First-principles data

orthorhombic Ti63Al (Fmm2); r2SCAN meta-GGA; density: 4.57 g/cm³; energy above competing phases: 25 meV/atom; cohesive energy: 4.67 eV/atom; states at Fermi level: 0.83 per eV per atom
La4Ge3Sb (Cmmm), (130) surface; r2SCAN meta-GGA; surface energy: 0.57 J/m²